First-principles data

Compound	System	Method	Remark	Transition level above valence band of In0.5Ga0.5As (-1/-3) [eV]	Transition level above valence band of In0.5Ga0.5As (-2/-3) [eV]
near-interface As vacancy in Al₂O₃/In₀.₅Ga₀.₅As(110)	d = 9.1 Å from interface 2 on the In₀.₅Ga₀.₅As side, lower In₀.₅Ga₀.₅As (110) face contacting Al₂O₃, 2×Ga + 2×In coordination	DFT-r2SCAN	one site in one model; one charge is only metastable; the defect moves or rebonds away from this site; the same calculation in HSE06 missed its lab check	0.86	0.81